r2SCAN+rVV10 run on a single P adatom on Pt(100) finished: shortest distance to an Pt atom at the most stable adsorption site = 2.30 Å, height above the topmost atom of the clean surface at the most stable adsorption site = 1.23 Å, Bader charge at the most stable site = 0.42 e, abs(m_s) of the adatom from Hirshfeld partitioning, lowest-energy adsorption site = 0.00 μB